Formula & Space group & System & Functional & Remark & Result \\
\hline
InSb & P4/nmm & - & HISS & doubtful & mean carrier speed at the Fermi energy 6.027 10⁵ m/s \\
In2SnPb & I-4m2 & -1% uniaxial strain along [010] & DFT-LDA & doubtful & mean carrier speed at the Fermi energy 10.09 10⁵ m/s \\
CsCl-type MnPd & - & - & r2SCAN meta-GGA & not the ground state; doubtful & mean carrier speed at the Fermi energy 5.457 10⁵ m/s \\
CV2 & P-3m1 & - & HSE06 hybrid DFT & doubtful & mean carrier speed at the Fermi energy 2.803 10⁵ m/s \\
tetragonal Zr2TiAu & #123 & ε_biax = +1.6% in the (100) plane & DFT (PBEsol) & doubtful & mean carrier speed at the Fermi energy 2.515 10⁵ m/s \\
orthorhombic Zr3In & #47 & - & r²SCAN-L & doubtful & mean carrier speed at the Fermi energy 2.451 10⁵ m/s \\
tetragonal CaAgYZn & #99 & - & DFT (PBEsol) & - & mean carrier speed at the Fermi energy 3.890 10⁵ m/s; Hill-averaged shear modulus GH 28.44 GPa; VRH Young's modulus 72.04 GPa; elastic stiffness constant C11 79.47 GPa; elastic stiffness constant C12 37.83 GPa; elastic stiffness constant C13 36.02 GPa \\
TiAl & P21/m & - & rev-vdW-DF2 & doubtful & mean carrier speed at the Fermi energy 2.265 10⁵ m/s \\
Ca2PtIn & P4/mmm & - & r2SCAN meta-GGA & doubtful & mean carrier speed at the Fermi energy 6.802 10⁵ m/s \\
ZrAu2In & Pmmm & - & r2SCAN meta-GGA & doubtful & mean carrier speed at the Fermi energy 6.394 10⁵ m/s \\
YCu2Sn & Fm-3m & - & DFT (PBEsol) & doubtful & mean carrier speed at the Fermi energy 8.875 10⁵ m/s \\
body-centered cubic V & - & uniaxially strained by +1.5% along [111] & HSE06 hybrid DFT & - & mean carrier speed at the Fermi energy 5.168 10⁵ m/s \\
AuSn & I4/mmm & - & LAK & doubtful & mean carrier speed at the Fermi energy 11.75 10⁵ m/s \\
cubic ordered Si0.75Sn0.25 & #221 & - & DFT-LDA & - & mean carrier speed at the Fermi energy 10.83 10⁵ m/s \\
ZrS & P4/nmm & - & DFT (PBEsol) & doubtful & mean carrier speed at the Fermi energy 5.092 10⁵ m/s \\
tetragonal NiAg2In & #139 & - & optB86b-vdW & doubtful & mean carrier speed at the Fermi energy 8.217 10⁵ m/s \\
orthorhombic YGa & #63 & - & HSE06 hybrid DFT & doubtful & mean carrier speed at the Fermi energy 3.157 10⁵ m/s \\
cubic PdAg3 & #221 & - & LDA (VWN) & - & mean carrier speed at the Fermi energy 8.859 10⁵ m/s \\
rhombohedral Ba2IrCu & #160 & under an applied pressure of 0.5 GPa & DFT (PBEsol) & doubtful & mean carrier speed at the Fermi energy 2.807 10⁵ m/s \\
tetragonal SrLa2Au & #99 & - & HSE06 hybrid DFT & doubtful & mean carrier speed at the Fermi energy 2.534 10⁵ m/s \\
Nb2MoZn & P4/mmm & - & r2SCAN meta-GGA & doubtful & mean carrier speed at the Fermi energy 4.097 10⁵ m/s \\
SrZrAu2 & P4/mmm & on the lattice of SrZrPd2 & r2SCAN meta-GGA & doubtful & mean carrier speed at the Fermi energy 3.567 10⁵ m/s \\
rhombohedral LaNi2Ge & #166 & - & WC & - & mean carrier speed at the Fermi energy 4.059 10⁵ m/s \\
tetragonal Y2PdAg & #123 & - & DFT (PBEsol) & doubtful & mean carrier speed at the Fermi energy 4.678 10⁵ m/s \\